DFT results

formula, symmetry, case, theory, volume [Å³ per atom]
Ta2Mo4C3, "C2/m, no. 12", "ordered, space group C2/m, 50% unlike pairs", GGA-PBEsol, 12.7
Li2EuGeS4, "I-42m, no. 121", (100) in-plane biaxial strain of -0.75%, PET-OMat-S (machine-learned potential), 20.6